compound	symmetry	system	method	surface energy [J/m²]
(11-20) trigonal In6MgCa2 surface	P-3m1, no. 164	slab thickness = 9.6 Å	PET-OMat-S (machine-learned potential)	0.53